Simulation summary

NaLiZnTe2 (sodium lithium zinc telluride) (space group P3m1), (11-20) slab, 6.6 Å thin film | MS-B86bl | ionization energy: 5.06 eV
BaLa2Se3 (barium lanthanum selenide) (space group P-3m1), Cl_Se defect (next to 3 Ba and 3 La), site fraction 1/12 | HSE06 hybrid DFT | density of states within about 0.4 eV of the Fermi level: 0.377 states/eV per atom
TiTa2NbC4 (titanium tantalum niobium carbide) (space group P4/mmm), (110) slab, 4.4 Å thin film | r2SCAN+SOC | work function: 3.36 eV
CoAuIn3 intermetallic (space group P3m1) | HSE06 hybrid DFT (remark: doubtful: it includes the strain energy of another functional's geometry) | formation energy: 0.04 eV/atom